Computed values

| formula | symmetry | theory | modulus of rigidity [GPa] | E-modulus [GPa] |
|---|---|---|---|---|
| Pt3Li2Ge | R-3m, rhombohedral | r²SCAN | 58 | 153 |